SrGa2O4 [P21/c], N on O's site, site 4e at 0.45 0.14 0.47
functional: r2SCAN with HSE06 band edges
zero phonon line (hole capture at charge -1): 2.98 eV
relaxation energy (hole capture at charge -1): 1.62 eV
mean phonon energy (hole capture at charge -1): 40 meV
lower bound on the Huang Rhys factor (hole capture at charge -1): 40.2
classical barrier to nonradiative capture (hole capture at charge -1): 0.28 eV
emission peak if radiative (hole capture at charge -1): 1.36 eV

InGa2N3 [Cmc21], Sn on In's site
functional: HSE06
transition level above valence band (+1/0): 2.15 eV
transition level below conduction band (+1/0): 0.02 eV

rhombohedral LaOF, Hf_La, defect formation energy minimized over growth conditions
functional: r2SCAN with HSE06 band edges
formation energy with Fermi level in mid gap: -0.39 eV

monoclinic PrLiO2 [No. 14], Cl_O, Wyckoff position 4e (0.07, 0.63, 0.8), at the chemical potential limit most favorable to the defect
functional: r2SCAN with HSE06 band edges
remark: further charges may be stable
formation energy with Fermi level at valence band top (charge +1): -2.45 eV